{"formula": "a-In-Zn-O (cation ratio In:Zn = 2:1)", "case": "nearest metal to an H on metal at an O vacancy holding two H (charge +2)", "xc": "r²SCAN", "remark": "such values missed their lab check, which had only other elements; a learned potential made the glass; some sites include a lasting rearrangement of the glass", "average magnitude of C_Q = e²qQ/h for ¹¹⁵In over 6 sites where the species is In [MHz]": 235, "minimum magnitude of the ¹¹⁵In quadrupolar coupling constant C_Q over 6 In sites [MHz]": 181, "largest ¹¹⁵In NMR quadrupolar coupling magnitude C_Q among 6 sites where the atom in question is indium [MHz]": 358, "1σ width of the distribution of indium-115 quadrupolar coupling (C_Q) magnitudes over 6 In sites [MHz]": 64}
{"formula": "a-In-Zn-O (cation ratio In:Zn = 1:3)", "case": "metal with a share of the trapped electrons at an O vacancy holding one H (charge -1; with two electrons trapped on metals)", "xc": "r²SCAN", "remark": "such values missed their lab check, which had only other elements; a learned potential made the glass; most sites may ionize in a larger cell; some sites aren't minima in HSE06; some sites include a lasting rearrangement of the glass; most sites are probably less stable than at charge +1", "site-averaged magnitude of C_Q for ¹¹⁵In coordinated to 5 O (3 sites) [MHz]": 225}
{"formula": "amorphous indium gallium zinc oxide with an atomic ratio of In:Ga:Zn = 3:2:1", "case": "nearest metal to an H on metal at an O vacancy holding one H (charge -1; with two electrons trapped on metals)", "xc": "LAK on r²SCAN geometries", "remark": "such values missed their lab check, which had only other elements; a learned potential made the glass; most sites may ionize in a larger cell; some sites include a lasting rearrangement of the glass; most sites are probably less stable than at charge +1", "average magnitude of C_Q = e²qQ/h for ¹¹⁵In over 12 sites where the species is In [MHz]": 265, "minimum magnitude of the ¹¹⁵In quadrupolar coupling constant C_Q over 12 In sites [MHz]": 53, "largest ¹¹⁵In NMR quadrupolar coupling magnitude C_Q among 12 sites where the atom in question is indium [MHz]": 519, "1σ width of the distribution of indium-115 quadrupolar coupling (C_Q) magnitudes over 12 In sites [MHz]": 152, "size of the quadrupole coupling C_Q of ¹¹⁵In, mean over the 9 sites where it's bonded to 4 O and 1 H [MHz]": 303, "size of the quadrupole coupling C_Q of ¹¹⁵In, mean over the 3 sites where it's bonded to 5 O and 1 H [MHz]": 151}